Simulation summary

Formula	Symmetry	Method	Remark	Energy of mixing ΔE_mix (reference states: Sb4Te3 and As4Te3, both in space group R-3m) [meV/atom]
Sb3AsTe3	Pm	r²SCAN+D3(BJ)	doubtful: it includes the strain energy of another functional's geometry	3.366
SbAs3Te3	Cm	r²SCAN+D3(BJ)	doubtful: it includes the strain energy of another functional's geometry	0.818